DFT results

Zr3TiPt4Si4 in Pm, neutral Zr vacancy (next to 6 Pt, 5 Si and 4 Zr), 24-atom cell by r²SCAN → mean density of states in a window of roughly ±0.4 eV centred on EF 0.469 states/eV per atom